## ScInTe3 in Cc, Mn substituting for Sc, 1 in 6
PBE0 results
remark: doubtful: the moment doesn't fit the electron count, so bands are partly filled on this k-mesh
calculated largest spacing between adjacent energy levels near the Fermi level: 1.137 eV
calculated E_LUMO − E_HOMO: 0.000 eV
cell spin magnetic moment: 4.25 Bohr magnetons
largest local spin magnetic moment μ_spin: 4.370 Bohr magnetons

## ZrCuSiAs-type LaZnAsO
HSE results
calculated largest spacing between adjacent energy levels near the Fermi level: 1.353 eV
calculated E_LUMO − E_HOMO: 1.353 eV
expt.: optical gap = 1.5 eV (direct allowed; weak absorption tail below 3 eV, assigned with bulk data and calculations, optical absorption)

## cubic BaZrO3 in Pm-3m, As substituting for O, 1 in 24
GGA-PBEsol results
calculated largest spacing between adjacent energy levels near the Fermi level: 1.220 eV
calculated E_LUMO − E_HOMO: 0.141 eV
expt.: undoped BaZrO3 (cubic perovskite, Pm-3m): band gap = 5.3 eV

## Cs4ClI3 in Cmmm, No. 65, Cl(i)×, calculated in a cell of 32 atoms
HSE results
calculated largest spacing between adjacent energy levels near the Fermi level: 3.335 eV
calculated E_LUMO − E_HOMO: 1.479 eV
cell spin magnetic moment: 1 Bohr magnetons
largest local spin magnetic moment μ_spin: 0.431 Bohr magnetons

## Zn3Mo2O9 in P21/m, No. 11, Te(Mo) (site 2 of 2), site fraction 1/4
PBE0-1/3 results
calculated largest spacing between adjacent energy levels near the Fermi level: 5.417 eV
calculated E_LUMO − E_HOMO: 5.417 eV

## LiAuP2 in C2/m, Sb substituting for P, 3.12% Sb
HSE results
calculated largest spacing between adjacent energy levels near the Fermi level: 0.753 eV
calculated E_LUMO − E_HOMO: 0.753 eV

## karrooite (MgTi2O5), Ag(Mg), site fraction 1/6
HSE results
remark: doubtful
calculated largest spacing between adjacent energy levels near the Fermi level: 2.164 eV
expt.: undoped MgTi2O5 (pseudobrookite, Cmcm): band gap = 3.4 eV

## MgCd5Se4Te2 in P3m1, Cl substituting for Se (site 3 of 4), 1 in 12
OFR2 results
remark: doubtful
calculated largest spacing between adjacent energy levels near the Fermi level: 0.252 eV